Simulation summary

We ran r²SCAN on Ba$_5$HB$_3$O$_9$ (space group C222$_1$) and found that its cell volume per atom is 16.6 A^3/atom. When OsKOF$_4$ (space group C2/m) is calculated with r²SCAN, the cell volume per atom is 14.2 A^3/atom.